Computed values

We ran CCSD(T)//ωB97X-D3(BJ) on the insertion RhH(CO)₄(g) + SiH₂(g) → Rh(SiH₃)(CO)₄(g) (remark: the same calculation in ωB97M-V missed its lab check on activation energies; a lower saddle may exist; its basis overbinds saddles with such heavy atoms, so the barrier is probably too low) and found that its relative enthalpy ΔH of the singlet TS in step 2 of 2 at 298 K (separated reactants as zero) is -59.4 kJ/mol. We ran DFT-PBEsol on Si-substituted wurtzite ZnO (cation-site fraction 4.17%) with compensating cation vacancies (cation-site fraction 4.17%) (stress-free, one quasi-random Zn44Si2O48 cell) (remark: not checked against measurements) and found that its thickness-mode electromechanical coupling coefficient kt² is 6.7 %. We ran ωB97M-V//ωB97X-D3(BJ) on the gas-phase ion-pair formation e⁻ + SiH2(iBu) → SiH(iBu)⁺ + H⁻ + e⁻ (remark: not checked against measurements) and found that its E_th (thermochemical, 0 K) is 9.78 eV. When the gas-phase dissociative electron attachment e⁻ + SnH2(OH)2 → SnH2(OH)⁻ + OH is calculated with ωB97M-V//ωB97X-D3(BJ) (remark: not checked against measurements), the E_th (thermochemical, 0 K) is 1.87 eV. When a regular O atom near the interface of amorphous HfO2 on amorphous InGa3Zn2O8 (1.4 Å into the amorphous InGa3Zn2O8 from interface 1, total charge +1, reaction: O-H → H on another O, sought towards the channel's middle) is calculated with HISS (remark: one path at one site in one model; the products have a lower arrangement; not checked against measurements), the barrier height for the reverse reaction is 0.21 eV and the reaction energy is -0.02 eV. We ran ωB97X-D3(BJ) on gaseous IrCl2 (name: iridium dichloride) and found that its zero-point energy is 0.061 eV. We ran a collision-limit estimate on r²SCAN-D4//PBE0-D3(BJ) with Lindemann falloff on the gas-phase reaction MoO2Cl → MoOCl + O (remark: not checked against measurements) and found that its log₁₀ k_ub (s⁻¹), upper bound at T = 300 °C and p(N₂) = 100 Pa is -43.0. We ran transition-state theory on optB88-vdW//r²SCAN+rVV10 on the reaction O-[C4H12NSi]* + HfCp2Cl2 → O-Hf(C5H5)2Cl* + [C4H12NSi]Cl (HfCp2Cl2 = dichlorobis(cyclopentadienyl)hafnium) at a full inhibitor layer of bis(dimethylamino)dimethylsilane (bound by SiMe2(NMe2)2 + H* → SiC4H12N* + C2H7N; 1.7 per nm²) on amorphous HfO₂ film surface with an areal OH density of 6.7/nm² (1.19 nm² cell, gas at 10 Pa) (remark: not checked against measurements; from a constrained structure, not a true saddle; one patch of a glass that a learned potential made; the final products' energy is unknown; with estimated vibrations) and found that its lg(r_net / s⁻¹) per site, competing pathways excluded, T = 150 °C is -34.1, its lg(r_net / s⁻¹) per site, competing pathways excluded, T = 250 °C is -27.7 and its lg(r_net / s⁻¹) per site, competing pathways excluded, T = 350 °C is -23.3. When an In atom (bonded to 6 O; 3.91 Å from the defect) at an O vacancy holding one H (charge +1; as H on metal; the missing O was bonded to 2 In and 1 Ga; nearest metals Ga at 1.9 Å, In at 2.1 Å, In at 2.5 Å, Ga at 3.5 Å and In at 3.5 Å) in InGaZnO₄ (amorphous, quench rate = 270 K/ps) is calculated with DFT-r2SCAN (remark: not checked against measurements; a learned potential made the glass; without the cell's charged background, about 0.2 eV higher per unit of positive charge; with the core hole its sign may differ), the initial-state contribution to the In 1s binding energy shift from the average over In atoms in the defect-free film is 0.01 eV and the initial-state chemical shift of the In 1s XPS binding energy from the same atom's defect-free value is -0.03 eV. When the gas-phase dissociative ionization e⁻ + W(iPr)Cl5 → WCl5 + iPr⁺ + 2 e⁻ is calculated with B2GP-PLYP-D3(BJ)//ωB97X-D3(BJ) (remark: not checked against measurements), the E_th (thermochemical, 0 K) is 8.36 eV. We ran transition-state theory on HSE06-D3(BJ)//r²SCAN+rVV10 on 1,2,4-triazole adsorbed on methylated a-SiO₂ representing SiOCH, with surface densities of 2.8 nm⁻² for Si-CH₃ and 1.4 nm⁻² for OH (1.45 nm² cell, gas at 10 Pa) (remark: not checked against measurements; one patch of a glass that a learned potential made; the slab may have a lower form) and found that its common logarithm of the fraction of sites occupied by the intact molecule at equilibrium at 250 °C, disregarding reactions is -3.7. When a Ti–C defect pair (Ti_{Si}–Cᵢ) in 4H-SiC (4H polytype, charge 0, Cs symmetry, local vibrational mode: the 2nd highest of 3, an asymmetric Si-C-Ti stretch) is calculated with RPBE at r²SCAN's lattice (remark: may lie within the host's longitudinal optical band), the vibrational frequency in the harmonic approximation is 970 1/cm. When the unimolecular decomposition of PO₂(OH)(g) to PO(OH)(g) and O(g) is calculated with ωB97M-V//ωB97X-D3(BJ) (remark: not checked against measurements), the bond dissociation energy at 0 K is 4.85 eV. We ran DFT-r2SCAN on sphalerite-type AlN with Lu occupying 16.7% of the cation sublattice (stress-free, one quasi-random Al40Lu8N48 cell) (remark: not checked against measurements) and found that its unit-cell edge length a is 4.492 Å. When an Ir substitutional on Zr (Ir_{Zr}) in baddeleyite (ZrO₂) is calculated with DFT-HSE06 (remark: spin-orbit coupling matters here, and is left out; less sure for a partly filled d or f shell; a charge may not be stable; the carriers may be the host's own; the host's gap may be too narrow), the (2+/3+) charge transition level above the VBM is 0.07 eV and the (2+/3+) charge transition level below the CBM is 5.20 eV. When the etch step (*Si)SiH2(OH) + HF(g) → *SiH + SiH2F(OH)(g) (HF breaking the last Si-Si back bond) on Si(111), with one H on each top Si atom (1.15 nm² cell) is calculated with r²SCAN+rVV10, the bond length of the newly formed Si–H bond in the product state is 1.50 Å. We ran harmonic transition-state theory on r²SCAN+rVV10//rev-vdW-DF2 on SiHCl(ads) → SiCl(ads) + H(ads) on Ti₅Si₃(0001) with mixed Si/Ti termination (remark: the same calculation in rev-vdW-DF2 missed its lab check on barriers; run without spin, with rev-vdW-DF2's change with spin added; the program warned about an electronic state; the barrier may be too low, as DFT didn't follow the whole path) and found that its log10(k_f/s⁻¹) at 200 °C is 4.5, its log10(k_f/s⁻¹) at 300 °C is 6.0, its log10(k_f/s⁻¹) at 400 °C is 7.0 and its base-10 logarithm of the per-site reverse rate constant in s⁻¹ at 300 °C and unit coverages is 0.8. We ran r²SCAN + a Boltzmann size-effect model on β′-ZnAg ((001) top surface, current in that plane and perpendicular to [100], single crystal with fully diffuse surfaces) (remark: not checked against measurements; its bulk resistivity comes from a calculation that missed its lab check) and found that its ρ_film (5 nm, 295 K) is 13.3 uOhm cm, its ρ_film (10 nm, 295 K) is 9.43 uOhm cm and its ρ_film (20 nm, 295 K) is 7.36 uOhm cm. We ran B3LYP-D4/C-PCM on the transition state in the aqueous cleavage of the Zr-N bond of ZrF3-NHZr(OH)3 (a cluster model of the oxidised surface of a nitride of Zr) by acid hydrolysis with H3O⁺ (3 further explicit waters, etchant at 1 mol/L, hydrolysis; at this point: Zr-N breaks) and found that its Zr-N bond distance (bond to the leaving group) is 3.367 Å and its imaginary-mode frequency ν_i (magnitude) is 83 1/cm. We ran RPBE on rescaled r²SCAN geometries on a free-standing 2.31 nm thick (100) film of Ir [Fm-3m] (12 atomic layers, 300 K, current along [011]) (remark: not checked against measurements) and found that its width-normalized ballistic conductance at ΔE_F = -0.2 eV is 46.8 G₀/nm, its width-normalized ballistic conductance at ΔE_F = -0.1 eV is 46.2 G₀/nm, its width-normalized ballistic conductance at ΔE_F = +0.1 eV is 50.0 G₀/nm and its width-normalized ballistic conductance at ΔE_F = +0.2 eV is 50.0 G₀/nm. When gaseous Co(CO)(OH2) (name: aqua(carbonyl)cobalt) is calculated with ωB97M-V//ωB97X-D3(BJ) (remark: not checked against measurements), the adiabatic ionization energy (AIE) is 5.88 eV. When the aqueous cleavage of the Ge-H bond of Ge(GeH3)2(OH)-H (a cluster model of germanium) by F⁻ (3 further explicit waters, etchant at 1 mol/L, direct path with no adduct) is calculated with ωB97M-V/C-PCM//B3LYP-D4 (remark: this method missed its lab check; no saddle was found, so a constrained structure stands in for it), the ΔG(TS1) vs. separated reactants (Ge-F forms, Ge-H breaks, 25 °C) is 140.5 kJ/mol. We ran RPBE ΔSCF on r²SCAN+rVV10 geometries on a Ta atom (in C8H24N4Ta; bonded to 4 N, and to 2 Mo of the surface) of reacted Ta(NMe2)5 (split into C8H24N4Ta (on Mo) and C2H6N (on Mo)) on bare Mo(110) (coverage 0.89 per nm²) (remark: not checked against measurements; other products may be lower; less sure for a transition metal in a compound) and found that its core-level Ta 4f7/2 binding-energy shift (relative to Ta bonded to 5 N in gaseous Ta(NMe2)5, after adding the adsorbate-free surface's work function) is -1.07 eV. When an O atom (bonded to 4 Zn at 1.89 to 2.06 Å) in amorphous Ga-Zn oxide (Ga:Zn = 1:5) (defect-free, quenched sample 1) is calculated with HSE06 on r²SCAN geometries (remark: such values missed their lab check; a learned potential made the glass), the electric quadrupole coupling constant C_Q of the O-17 nucleus is 4.87 MHz.